| Crystal | Space group | System | Theory | Remark | Result |
|---|---|---|---|---|---|
| baddeleyite-type HfO$_{2}$ | - | Ir$_{Hf}$, total spin moment of 1 μB in the -4 charge state and 0 μB in the -5 charge state, with a metastable structure in the -5 charge state | DD-r²SCAN | one charge is never the lowest (negative U); an unsure charge correction | transition level above valence band (-4/-5) 5.80 eV; transition level below conduction band (-4/-5) 0.78 eV |
| cubic diamond (C) | - | (V$_{C}$ + Ge$_{C}$) complex, lowest formation energy configuration for each q | DD-r²SCAN | - | transition level above valence band (0/-1) 2.06 eV; pressure coefficient of the transition level's height above the valence band (0/-1) 1 meV/GPa; pressure coefficient of the transition level's depth below the conduction band (0/-1) 5 meV/GPa |
| cubic Y2O3 | Ia-3 | interstitial Ti | r²SCAN with HSE06 band edges | a lower state may be missing; less sure for a partly filled d or f shell; the host's gap may be too narrow | transition level above valence band (+2/+1) 3.99 eV; transition level below conduction band (+2/+1) 1.66 eV |
| O interstitial in amorphous In-Ga-O (In:Ga = 2:1) | - | site average | r2SCAN | a learned potential made the glass; not checked against measurements, and a related check on crystals missed | transition level above valence band (0/-2) 0.79 eV |
| h-BN | - | Pt$_{B}$ | DD-RSH-CAM | spin-orbit coupling matters here, and is left out; less sure for a partly filled d or f shell | transition level above valence band (+1/0) 2.34 eV; transition level below conduction band (+1/0) 4.39 eV; transition level above valence band (0/-1) 3.72 eV; transition level below conduction band (0/-1) 3.01 eV; transition level above valence band (-1/-2) 5.15 eV; transition level below conduction band (-1/-2) 1.58 eV |
| an extra Mg atom in amorphous AlN | - | mean over cells' lowest sites | HSE06 on r²SCAN geometries | not checked against measurements; a learned potential made the glass; a charge between them is left out, as it didn't stay on the guest | transition level above valence band (+2/0) 2.33 eV |
| anatase (TiO$_{2}$) | - | Cr$_{Ti}$, lowest formation energy configuration for each q | DD-r²SCAN | not checked against measurements | transition level above valence band (+1/0) 1.28 eV; pressure coefficient of the transition level's height above the valence band (+1/0) -6 meV/GPa; pressure coefficient of the transition level's depth below the conduction band (+1/0) 4 meV/GPa |
| CaF2 | Fm-3m | O on F's site next to interstitial H, in its lowest form at each charge | HSE06 | not checked against measurements | transition level above valence band (+1/0) 1.98 eV; pressure coefficient of the transition level's height above the valence band (+1/0) -22 meV/GPa; pressure coefficient of the transition level's depth below the conduction band (+1/0) 98 meV/GPa |
| beta-Si$_{3}$N$_{4}$ | - | (O$_{N}$ + C$_{Si}$) complex, lowest formation energy configuration for each q | HSE06 | not checked against measurements | transition level above valence band (+1/0) 3.25 eV; pressure coefficient of the transition level's height above the valence band (+1/0) 4 meV/GPa; pressure coefficient of the transition level's depth below the conduction band (+1/0) 10 meV/GPa |
| 4H-SiC | P63mc | interstitial Pt, in its lowest form at each charge | DD-r²SCAN | not checked against measurements | transition level above valence band (+1/0) 1.25 eV; pressure coefficient of the transition level's height above the valence band (+1/0) 4 meV/GPa; pressure coefficient of the transition level's depth below the conduction band (+1/0) -1 meV/GPa |
| wurtzite GaN | No. 186 | (V$_{N}$ + V$_{Ga}$) complex, spin-polarized, total moment 1 μB at charge state +1 and 0 μB at charge state 0 | HISS | this method missed its lab check | transition level above valence band (+1/0) 1.67 eV; transition level below conduction band (+1/0) 2.39 eV |
| cubic BAs | No. 216 | Ni$_{B}$ | r²SCAN with HSE06 band edges | less sure for a partly filled d or f shell; a charge may not be stable; this method missed its lab check | transition level above valence band (-1/-2) 1.77 eV; transition level below conduction band (-1/-2) 0.06 eV |
| B-Nb2O5 | C2/c | interstitial P | DD-RSH-CAM | a lower state may be missing; an unsure finite-size correction; this method missed its lab check | transition level above valence band (+5/+4) 3.63 eV; transition level below conduction band (+5/+4) 1.33 eV |
| Se vacancy in free-standing monolayer 2H-WSe$_{2}$ under 2% biaxial tensile strain | - | - | HSE06 | such values missed their lab check | transition level above valence band (0/-1) 1.62 eV; transition level below conduction band (0/-1) 0.17 eV; transition level relative to the vacuum level (0/-1) -3.94 eV |
| rhombohedral Sb2Te3 | R-3m | Si on Te's site, on the 3a site with 6 Sb neighbours at a mean 3.17 Å | DD-RSH-CAM + a hydrogenic model with r²SCAN's band mass | an unsure finite-size correction; spin-orbit coupling matters here, and is left out; this method missed its lab check | transition level above valence band (0/-1) 0.00 eV; transition level below conduction band (0/-1) 0.28 eV; transition level above valence band (-1/-2) 0.00 eV; transition level below conduction band (-1/-2) 0.28 eV |
| trigonal YOF | - | Mg$_{Y}$ | r²SCAN with HSE06 band edges | the host's gap may be too narrow; the carriers probably lie mostly on the host's atoms; this method missed its lab check | transition level above valence band (+1/-1) 1.54 eV; transition level below conduction band (+1/-1) 5.10 eV |
| orthorhombic Ta$_{3}$N$_{5}$ | - | S$_{N}$, 8f Wyckoff site, 3 Ta neighbours, mean distance 2.01 Å | DD-RSH-CAM + a hydrogenic model with r²SCAN's band mass | this method missed its lab check | transition level above valence band (+1/0) 2.30 eV; transition level below conduction band (+1/0) 0.00 eV |
| additional Sr atom in carbon-doped oxide (SiCOH) with one methyl per Si atom | - | averaged over cells with only the lowest-energy site of each counted | HSE06 on r²SCAN geometries | not checked against measurements; the glass is a bond-switching model | transition level above valence band (+2/0) 4.12 eV |
| monoclinic Ga$_{2}$O$_{3}$ | - | Fe$_{i}$ | DD-RSH-CAM | a lower state may be missing; less sure for a partly filled d or f shell; an unsure finite-size correction; the carriers may be the host's own; a charge may not be stable; the host's gap may be too wide; this method missed its lab check | transition level above valence band (+5/+4) 0.59 eV; transition level below conduction band (+5/+4) 5.16 eV |
| Pd_W in free-standing monolayer 2H-WS$_{2}$ | - | - | rev-vdW-DF2 | an unsure charge correction; such values missed their lab check | transition level above valence band (-1/-2) 2.42 eV; transition level below conduction band (-1/-2) -0.55 eV; transition level relative to the vacuum level (-1/-2) -3.51 eV |
| ZrHfO$_{4}$ | No. 7 | H$_{i}$, spin-polarized, total moment 0 μB at charge state +1 and 1 μB at charge state 0 | HSE06 | one charge is never the lowest (negative U) | transition level above valence band (+1/0) 5.27 eV; transition level below conduction band (+1/0) 0.35 eV |
| antimony adatom on a single layer of GaS in vacuum, with no substrate | - | - | r²SCAN+rVV10+SOC | such values missed their lab check | transition level above valence band (+2/+1) -0.80 eV; transition level below conduction band (+2/+1) 3.61 eV; transition level relative to the vacuum level (+2/+1) -7.29 eV; transition level above valence band (+1/0) 1.04 eV; transition level below conduction band (+1/0) 1.76 eV; transition level relative to the vacuum level (+1/0) -5.45 eV |
| zinc-blende InAs | F-43m | Cl on As's site | r²SCAN+rVV10 with HSE06 band edges + a hydrogenic model with r²SCAN's band mass | spin-orbit coupling matters here, and is left out; this method missed its lab check | transition level above valence band (+2/+1) 0.41 eV; transition level below conduction band (+2/+1) 0.01 eV; transition level above valence band (+1/0) 0.42 eV; transition level below conduction band (+1/0) 0.00 eV |
| zinc-blende BP | - | As$_{B}$ | r²SCAN with HSE06 band edges | - | transition level above valence band (+2/+1) 0.98 eV; transition level below conduction band (+2/+1) 0.98 eV; transition level above valence band (+1/0) 1.48 eV; transition level below conduction band (+1/0) 0.48 eV |